TaVCo2Sb2 in I-42d; PBE; mass density: 9.49 g/cm³; crystal binding energy relative to isolated atoms: 5.02 eV atom⁻¹; electronic DOS g(EF): 0.92 per eV per atom